First-principles data

tetragonal scheelite BiVO4 [I41/a] was studied in r2SCAN+U, where its shear modulus μ equals 47 GPa and its modulus of elasticity in tension equals 126 GPa. Within r2SCAN+rVV10, KNa₂AuO₂ [Pnnm] is found to have a shear modulus μ of 22 GPa and a modulus of elasticity in tension of 55 GPa. Zr2Pd3AgIn2 [R3m] was studied in r²SCAN, where its shear modulus μ equals 30 GPa and its modulus of elasticity in tension equals 84 GPa. Within GGA-PBE, cristobalite-type boron phosphate is found to have a shear modulus μ of 61 GPa and a modulus of elasticity in tension of 136 GPa. LaPtSn [I41md] was studied in r²SCAN, where its shear modulus μ equals 19 GPa and its modulus of elasticity in tension equals 54 GPa. Within r²SCAN, ZrMn₂ Laves phase (treated as non-magnetic) is found to have a shear modulus μ of 24 GPa and a modulus of elasticity in tension of 68 GPa. Within r²SCAN, ScNbF₆ [Fm3̄m] is found to have a shear modulus μ of 33 GPa and a modulus of elasticity in tension of 89 GPa. NiMnO2 [R-3m] was studied in r2SCAN+U, where its shear modulus μ equals 86 GPa and its modulus of elasticity in tension equals 224 GPa. Cs₂SrMgBi₂ [P2₁/m] was studied in r2SCAN+rVV10, where its shear modulus μ equals 13 GPa and its modulus of elasticity in tension equals 33 GPa. ScAlCO [P63mc] was studied in r²SCAN, where its shear modulus μ equals 128 GPa and its modulus of elasticity in tension equals 312 GPa. Within r²SCAN, Li₄GdCd₄ [I4/mmm] is found to have a shear modulus μ of 16 GPa and a modulus of elasticity in tension of 41 GPa. Within r²SCAN, YCo₂Si₂ [I4/mmm] is found to have a shear modulus μ of 109 GPa. TiV2O7 [P21/m] was studied in r2SCAN+rVV10, where its shear modulus μ equals 50 GPa and its modulus of elasticity in tension equals 119 GPa. Within r²SCAN, LaIn₇ [P4/mmm] is found to have a shear modulus μ of 5 GPa and a modulus of elasticity in tension of 15 GPa. Within r²SCAN, EuZn2P2 [P-3m1] is found to have a shear modulus μ of 46.9 GPa and a modulus of elasticity in tension of 116 GPa. PrFe2P2 [I4/mmm] was studied in r²SCAN, where its shear modulus μ equals 56.1 GPa and its modulus of elasticity in tension equals 141 GPa. Hf5Ga4Pb [P4/m] was studied in r²SCAN, where its shear modulus μ equals 69 GPa and its modulus of elasticity in tension equals 174 GPa. LaIr₃ [R3̄m] (treated as non-magnetic) was studied in GGA-PBE, where its shear modulus μ equals 42 GPa and its modulus of elasticity in tension equals 117 GPa. CuVO₃ [Im3̄] was studied in GGA-PBE, where its shear modulus μ equals 97 GPa and its modulus of elasticity in tension equals 255 GPa. CuCl [Pa-3] was studied in r2SCAN+rVV10, where its shear modulus μ equals 20 GPa and its modulus of elasticity in tension equals 56 GPa. Experimentally, CuCl (F-43m) has a shear modulus of 8.9 GPa and a Young's modulus of 24.8 GPa. Sr₂Cl₃ [P4₂/mcm] (treated as non-magnetic) was studied in r²SCAN, where its shear modulus μ equals 10 GPa and its modulus of elasticity in tension equals 27 GPa. Within r²SCAN, ScPdGe [P6̄2m] is found to have a shear modulus μ of 60 GPa and a modulus of elasticity in tension of 156 GPa. Within GGA-PBE, ZrBeSi [P63/mmc] is found to have a shear modulus μ of 117.3 GPa and a modulus of elasticity in tension of 275 GPa. Cs₂Sc₂Sn₃O₁₀ [C2/m] was studied in r²SCAN, where its shear modulus μ equals 44 GPa and its modulus of elasticity in tension equals 116 GPa. Within r²SCAN, Ti₆Ru₉Sn₄ [I4̄] is found to have a shear modulus μ of 99 GPa and a modulus of elasticity in tension of 256 GPa. Within r²SCAN, MgNiO₂(OH)₂ [Pm] (treated as non-magnetic) is found to have a shear modulus μ of 100 GPa and a modulus of elasticity in tension of 245 GPa. Ba₂BiInS₅ [Cmc2₁] was studied in r2SCAN+rVV10, where its shear modulus μ equals 23 GPa and its modulus of elasticity in tension equals 60 GPa. Ir₆Ga₂B [Fm3̄m] was studied in r²SCAN, where its shear modulus μ equals 115.6 GPa and its modulus of elasticity in tension equals 306 GPa. D03 Fe₃Co was studied in r²SCAN, where its shear modulus μ equals 100 GPa and its modulus of elasticity in tension equals 258 GPa. Within GGA-PBE, FeB-type YNi [Pnma] is found to have a shear modulus μ of 22 GPa and a modulus of elasticity in tension of 61 GPa. Sc₂OsB₂ [P4/mbm] was studied in r²SCAN, where its shear modulus μ equals 116 GPa and its modulus of elasticity in tension equals 288 GPa. Ti₂CH [Fd3̄m] was studied in r²SCAN, where its shear modulus μ equals 71 GPa and its modulus of elasticity in tension equals 187 GPa.